* tetragonal P42/nmc HfO₂ with La substituting 6.25% of the cation sites and charge-compensating vacancies on 1.56% of the O sites, -3% biaxial strain relative to the polar phase's (111) plane, lowest-energy orientation for this phase, one Hf₃₀La₂O₆₃ SQS cell: r²SCAN (remark: the same calculation in r2SCAN+rVV10 missed its lab check; the tetragonal cell is distorted, and is tetragonal only on average) direction-averaged clamped-strain static permittivity 33.1, out-of-plane static permittivity at fixed strain, fourfold axis about 55° from the film normal 40.9, lowest principal static κ at fixed strain 26.3, second-largest principal static permittivity at constant strain 28.5, maximum principal value of the clamped static dielectric tensor (constant strain) 44.5
* α-cristobalite SiO2(101) with 4.9 single silanols per nm², N atom (in C2H9N2Si; bonded to 2 H and N; accepting an H bond from O, donating an H bond to O) of the adsorbed product of the step O-SiMe2(NMe2)* + N2H4 → O-SiMe2(NHNH2)* + HNMe2 (earlier: SiMe2(NMe2)2 binds at O-H and loses NMe2 as HNMe2), coverage 0.61 per nm²: HSE06 ΔSCF on r2SCAN+rVV10 geometries (remark: its lab check passed, but had no case like this; the product may have lower forms) N 1s BE (vs. E_vac of the adsorbate-free surface, one-point calibration to experiment) 406.01 eV
* Si₂Cl₆ on an otherwise clean W(110) surface, molecular adsorbate, areal density 0.88 nm⁻²: r2SCAN+rVV10 (remark: at best metastable, as a reacted form is lower in r2SCAN+rVV10) Q_Bader(adsorbate), net -0.29 e, adsorption-induced work function change -1.09 eV
* AlAs (aluminum arsenide), interstitial K (Kᵢ), Δμ_i = 0 for all elements, relative to the elemental phases: rev-vdW-DF2 with HSE06 band edges (remark: a lower state may be missing; not checked against measurements) defect formation energy at mid-gap 2.53 eV, stable charge state q at midgap E_F 1 e